According to PET-OMAD-S (machine-learned potential), YCaGe₂ (Amm2) has a V/N of 22.7 Å^3/atom.

At the DFT (PBEsol) level, Al₂Ga₃ScN₆ (P4̄m2) shows a V/N of 11.5 Å^3/atom.